Within r2SCAN+rVV10, tetragonal Mn2Ni2Ga in #139 is found to have a max. atomic moment of 3.57 Bohr magnetons, a Js of 0.00 T, an absolute value of the spin polarization at EF of 0.0 % and a magnetic energy difference ΔE = E_other − EFM (lowest-energy other order) of -286 meV per magnetic atom. Within PBE, orthorhombic Fe7BC2 in #36 is found to have a ρ of 7.71 g/cm3, a formation energy with respect to competing phases of 49 meV per atom, a cohesive energy of 5.68 eV atom⁻¹ and a DOS at the Fermi level of 0.78 per eV per atom. tetragonal Tl2HgSnSe4 in #121 was studied in HSEsol, where its ΔHf equals -0.41 eV atom⁻¹. α-V3S was studied in r2SCAN, where its ρ equals 6.15 g/cm3, its formation energy with respect to competing phases equals 43 meV per atom, its cohesive energy equals 4.86 eV atom⁻¹ and its DOS at the Fermi level equals 0.76 per eV per atom. Within r2SCAN, tetragonal ZnGeTeO6 in #102 is found to have a total magnetic moment per atom of 0.00 μB per atom. tetragonal GdGa6 in #125 was studied in r2SCAN, where its ΔHf equals -0.34 eV atom⁻¹. Within r2SCAN, hexagonal Pd2Ga in #191 is found to have a ρ of 10.21 g/cm3, a formation energy with respect to competing phases of 443 meV per atom, a cohesive energy of 3.88 eV atom⁻¹ and a DOS at the Fermi level of 0.55 per eV per atom. tetragonal TiVFe2Co4 in #123 was studied in r2SCAN, where its mean atomic volume equals 12.0 Å3/atom. monoclinic NaAgO2 in #12 was studied in r2SCAN (remark: the crystal is unstable), where its reaction energy for O2 evolution equals 0.91 eV per molecule. orthorhombic La2Cu2Tl in #65 was studied in PBE, where its total magnetic moment per atom equals 0.00 μB per atom. Within HSE06, rhombohedral HgReCl6 in #146 is found to have a max. atomic moment of 1.84 Bohr magnetons and a Js of 0.00 T. tetragonal NbCoPd2 in #139 was studied in r2SCAN (remark: the magnetic order is undecided), where its total magnetic moment per atom equals 0.00 μB per atom.